DFT results

PBEsol gives tetragonal TaAu2Cu in #99 an average DOS within approximately ±0.2 eV of the Fermi level of 0.609 states/eV per atom, a Hill shear modulus of 47.62 GPa, a Young's modulus (Voigt–Reuss–Hill average) of 131.7 GPa, an elastic stiffness coefficient c11 of 248.4 GPa, an elastic stiffness coefficient c12 of 150.3 GPa and an elastic stiffness coefficient c13 of 167.6 GPa.